Compound, Space group, Case, Functional, Remark, Result
Ra2ZrSnO6, Fm-3m, -, DFT-HSE06, -, calculated largest Eg near the Fermi energy 5.567 eV; calculated energy separation between the highest filled and lowest empty states 5.567 eV
TlIO3, R3m, "point defect V_{I}^{0}, 45-site supercell", DFT-PBEsol, -, total spin magnetic moment of the cell 1 Bohr magnetons; highest spin magnetic moment among all atomic sites 0.280 Bohr magnetons
CaIn2Bi2(0001) surface, P63/mmc, 9.2 Å thick, DFT-r2SCAN, -, mean nearest-neighbour (NN) spacing 3.041 angstrom; film thickness (nucleus to nucleus) 6.493 angstrom; shortest interatomic distance 2.986 angstrom
Hg2Zn5Se2Te5, P1, "point defect V_{Zn}^{0} (site 5 of 5), 28-atom host supercell, chemical potentials taken from the elemental phases", AM05, doubtful: it includes the strain energy of another functional's geometry, energy of formation 2.2 eV
InAlPSb, Pmm2, "point defect Sn_{In} (site 3 of 3), site fraction 1/6", DFT-HSE06, -, calculated largest Eg near the Fermi energy 0.561 eV; calculated energy separation between the highest filled and lowest empty states 0.000 eV
TaWSSe3, P-3m1, "point defect V_{S}^{0}, 36-atom host supercell, chemical potentials taken from the elemental phases", DFT-HSE06, doubtful: it includes the strain energy of another functional's geometry, energy of formation 3.8 eV
LiAgMoO4(100) surface, I-4, 10.1 Å thick, DFT-HSE06, -, CBM depth below vacuum 3.6 eV
Pd6Al, R-3, -, r²SCAN-L, -, "near-Fermi-level density of states (DOS, window half-width ≈ 0.4 eV) 1.039 states/eV per atom"
Zr6NO, R-3, "point defect V_{Zr}^{0}, 32-site supercell", DFT-r2SCAN, -, "near-Fermi-level density of states (DOS, window half-width ≈ 0.4 eV) 0.718 states/eV per atom"
Ca3Cu2Mn2As4, P-3m1, "point defect Bi_{As} (3-fold site), site fraction 1/12", PBEsol+DMFT, -, highest long-lived on-site d-electron moment in the paramagnetic (PM) phase 3.917 Bohr magnetons; largest unscreened (instantaneous) d-shell local moment 4.012 Bohr magnetons
TaNb7AsP7, P2, "point defect As_{P}^{0} (site 3 of 5), 32-site supercell", DFT-HSE06, -, "near-Fermi-level density of states (DOS, window half-width ≈ 0.4 eV) 0.149 states/eV per atom"
Heusler FeCo2Ga, -, "point defect Re_{Ga}, site fraction 1/8", DFT-r2SCAN, -, ΔE_sub 1.1 eV